| crystal | system | theory | remark | result |
|---|---|---|---|---|
| amorphous SiN (atomic ratio Si:N = 42.9:57.1) | Hf_{Si}, site-averaged | HSE06 | this method missed its lab check in oxides; a learned potential made the glass; only 1 of 6 sites gave a value | vertical defect level above E_v, charge state 0 to -1 3.57 eV; vertical transition level (0 → -1), depth below the conduction band minimum 0.61 eV |
| amorphous O-Al (40 at.% Al, balance O) | Vac_{O}, site-averaged | HSE06 | this method missed its lab check; a learned potential made the glass; often inside a band | vertical defect level above E_v, charge state -1 to -2 6.65 eV; vertical transition level (-1 → -2), depth below the conduction band minimum -1.21 eV |
| amorphous Si-N-O (40 at.% N and 20 at.% O, balance Si) | As_{O}, site-averaged | HSE06 | this method missed its lab check in oxides; a learned potential made the glass | vertical defect level above E_v, charge state -1 to 0 1.15 eV; vertical transition level (-1 → 0), depth below the conduction band minimum 3.53 eV |
| amorphous O-Si (33.3 at.% Si, balance O) | Ptᵢ, site-averaged | HSE06 | this method missed its lab check; a learned potential made the glass; HSE06 spreads holes too much in silica | vertical defect level above E_v, charge state -1 to 0 4.06 eV; vertical transition level (-1 → 0), depth below the conduction band minimum 3.43 eV |